First-principles data

formula	symmetry	functional	result
Rb2Ag2MgCl6	R-3m	r2SCAN+rVV10 shifted to the HSE06 gap	real part of the refractive index at 589 nm with the electric field perpendicular to c 1.77; refractive index along the c axis at 589 nm 1.71
Cs₃NaBe₂Cl₈	P3̄m1, No. 164	r2SCAN+rVV10	calculated direct gap Eg^dir 6.25 eV
RbTlCu₂Se₂	Cmcm, No. 63	r2SCAN+rVV10	per-atom electron population of the occupied Rb(4p) states 6.0; occupied Rb 4p band center relative to the valence band maximum -10.94 eV; per-atom electron population of the occupied Tl(6s) states 1.9; occupied Tl 6s band center relative to the valence band maximum -5.07 eV; per-atom electron population of the occupied Tl(6p) states 1.2; per-atom electron population of the occupied Cu(3d) states 9.7
RhPd₂Ga₃	P4/mmm, No. 123	r2SCAN	formation energy per atom -0.60 eV per atom
CaPd₆Bi	P4/mmm, No. 123	r2SCAN	σ_abs/V for a small spherical nanoparticle in water at λ = 400–700 nm 17 μm²/μm³; σ_abs/V for a small spherical nanoparticle in water at λ = 700–1350 nm 3.8 μm²/μm³
K2MgGeTe4	I-42m	r2SCAN+rVV10	me* in the ab plane 0.36 mₑ; electron effective mass along c 0.40 mₑ
Y₃Pt₃Ga₈	C2/m, No. 12	r2SCAN	NN Pt–Ga separation 2.51 Å; smallest gallium–gallium separation d_min 2.60 Å; NN Y–Ga separation 3.00 Å; NN Y–Pt separation 3.12 Å
Pd₂PtIn	Pmmn, No. 59	r2SCAN	per-atom electron population of the occupied Pd(4d) states 9.3; EF-referenced center of mass of the occupied Pd 4d partial DOS -2.70 eV; per-atom electron population of the occupied Pt(5d) states 9.1; EF-referenced center of mass of the occupied Pt 5d partial DOS -2.70 eV; per-atom electron population of the occupied In(5s) states 1.1; EF-referenced center of mass of the occupied In 5s partial DOS -6.40 eV
CoSO4	Pmn21	r2SCAN+U	net magnetization 0.00 Bohr magnetons per atom
Li₄NBr	R3̄m, No. 166	r2SCAN shifted to the HSE06 gap	direct absorption onset at α = 1 μm⁻¹ 2.98 eV; calculated absorption onset relative to the band gap 0.20 eV; direct absorption onset at α = 10 μm⁻¹ 3.78 eV; α_dir(589 nm) 0.00 per μm; limiting efficiency of a 0.5-micrometre-thick solar cell based on the direct absorption spectrum 4.3 %
RbPbGaF₆	P312, No. 149	r2SCAN	V/N 19.2 Å³ per atom
BiGa₂CrO₆	C2/c, No. 15	r2SCAN+U	V/N 12.4 Å³ per atom